- free-standing slab model of the anatase (I41/amd) TiO2 (101) surface containing 6 cation layers, bare 2×1 supercell of 39 Å² with 1 Hf substituting for Ti, dopants at mid-film: r2SCAN+rVV10 (remark: not checked against measurements) solution energy (taking up monoclinic HfO2 and giving off rutile TiO2) 0.538 eV per Hf, magnitude of the change on doping in the vacuum-level step 0.08 eV